Simulation summary

According to r²SCAN, ReMnRa₂O₆ (P-6m2) has a magnetic moment per atom of 0.00 μB/atom.
According to r²SCAN, Tl₄Ni₂Lu₃ (P-6) has a mass per unit volume of 12.68 g/cm³, an atomisation energy per atom of 3.71 eV per atom and a DOS at the Fermi level of 0.302 per eV per atom.
According to r2SCAN+U, V₂Fe₃O₈ (C2/m) (remark: the magnetic order is undecided) has a maximum local magnetic moment of 3.92 μ_B, a saturation magnetic polarisation J_s of 0.16 T, an absolute DOS spin polarization at E_F of 100 % and an energy of the lowest non-ferromagnetic order relative to the ferromagnetic state of -140 meV per magnetic atom.
At the GGA-PBE level, PaB₄ (P4/mbm) shows a magnetic moment per atom of 0.00 μB/atom.
At the r²SCAN level, Fe₂MnBa₃O₉ (P6₃mc) shows a magnetic moment per atom of 0.33 μB/atom.
According to r²SCAN, NiLi₂H₆ (Fm-3m) has a volume of 7.2 Å³ per atom.
According to r2SCAN+U+rVV10, MnSiTeO₆ (P-31c) has a maximum local magnetic moment of 4.34 μ_B, a saturation magnetic polarisation J_s of 0.00 T and an energy of the lowest non-ferromagnetic order relative to the ferromagnetic state of -3 meV per magnetic atom.
According to r²SCAN, Mg₃Li₄GeAs₂ (P3m1) has a volume of 18.3 Å³ per atom.
At the r²SCAN level, Ni₇Mg₃B₂ (R-3m) shows a shear modulus of elasticity of 71 GPa and a Young's modulus E of 183 GPa.
At the GGA-PBE level, AlCu₂ScLi₂ (P3m1) (spin-unpolarized) shows a volume of 15.5 Å³ per atom.
According to r2SCAN+U, sodium nickel oxide (NaNiO₂) (Imma) (remark: the magnetic order is undecided) has a magnetic moment per atom of 0.17 μB/atom.
At the GGA-PBE level, Pt₂KTe₃ (R-3m) shows a computed energy band gap of 0.52 eV.